Computed values

Compound & System & Functional & Remark & Result \\
\hline
BCl3 adsorbed on GaN(0001), with three F for every four top Ga atoms & coverage 0.95 per nm², intact & HSE06-D3//r²SCAN+rVV10 & not checked against measurements; the slab has an unscreened polarization field; a bond of the surface opens & adsorption energy (negative if bound) -1.94 eV \\
CO adsorbate on OCH3-modified α-cristobalite SiO2(101) (OCH3: 4.9 nm⁻²) & coverage 0.61 per nm², intact & ωB97M-V//r²SCAN+rVV10 & not checked against measurements; at best metastable, as a reacted form is lower in r2SCAN+rVV10 & adsorption energy (negative if bound) -0.14 eV \\
EtOH adsorbed on fluorinated MgO(111), with 13.1 bridging F per nm² & coverage 1.09 per nm², intact & HSE06-D3//r²SCAN+rVV10 & not checked against measurements & adsorption energy (negative if bound) -0.31 eV \\
Hf(N(CH3)2)4 on the bare (110) surface of GaP & coverage 0.80 per nm², intact & r²SCAN+rVV10 & this method missed its lab check & adsorption energy (negative if bound) -2.41 eV \\
SiH(NMe2)3 adsorbed on Si(100)-(2×1), with one F on each dimer atom & coverage 0.85 per nm², intact & rev-vdW-DF2//r²SCAN+rVV10 & not checked against measurements & adsorption energy (negative if bound) -0.52 eV \\
EtSH adsorbed on fluorinated monoclinic ZrO2(001), with 7.5 bridging F per nm² & coverage 0.93 per nm², intact & ωB97M-V//r²SCAN+rVV10 & not checked against measurements & adsorption energy (negative if bound) -1.12 eV \\
HBr adsorbed on the Si-terminated HfSi(210) surface (b < c < a) & - & optB88-vdW//rev-vdW-DF2 & the same calculation in rev-vdW-DF2 missed its lab check & adsorption energy (negative if bound) -0.62 eV \\
NiCp(NO) adsorbed on Al-terminated Ni2Al3(10-11) & - & r²SCAN+rVV10//rev-vdW-DF2 & the same calculation in rev-vdW-DF2 missed its lab check; some starts fell apart, so it may be short-lived & adsorption energy (negative if bound) -3.61 eV; formation energy (against Ni(s), CH4(g), NH3(g), H2O(g) and H2(g)) 6.78 eV \\
AlH(N(CH3)2)2 adsorbed on Al/Cu-terminated θ-CuAl2(101) & - & r²SCAN+rVV10//rev-vdW-DF2 & the same calculation in rev-vdW-DF2 missed its lab check & adsorption energy (negative if bound) -2.70 eV; formation energy (against Al(s), CH4(g), NH3(g) and H2(g)) 1.53 eV \\
TiCl4 adsorbed on Al-terminated γ-TiAl(110) precovered with 8.8 CH3 per nm² & 1.37 nm² cell & rev-vdW-DF2 & this method missed its lab check on clean surfaces; the surface itself rearranges; the layer rearranges into a higher form than its reference, and a lower one may exist; the layer has a lower arrangement that the search missed; the search may have missed a lower arrangement of the layer; may include a further rebuilding of the surface; the layer is metastable & adsorption energy (negative if bound) -1.24 eV; change in adsorption energy from the clean surface (positive if weaker) 1.21 eV \\
Ti(NMe2)4 adsorbed on bare Si0.5Ge0.5(100), with buckled dimers (p(2×2)) & coverage 0.82 per nm², intact & rev-vdW-DF2//r²SCAN+rVV10 & the same calculation in r2SCAN+rVV10 missed its lab check; partly dissociated, with a bond stretched by over 18%; one random arrangement of the alloy & adsorption energy (negative if bound) -2.78 eV \\
N2H4 adsorbed on Ru(10-15) with a precoverage of 5.9 C2H5 nm⁻² & 1.35 nm² cell & optB88-vdW//rev-vdW-DF2 & the same calculation in rev-vdW-DF2 missed its lab check on clean surfaces; the layer has a lower arrangement that the search missed; the search may have missed a lower arrangement of the layer & adsorption energy (negative if bound) -0.95 eV; change in adsorption energy from the clean surface (positive if weaker) 1.05 eV \\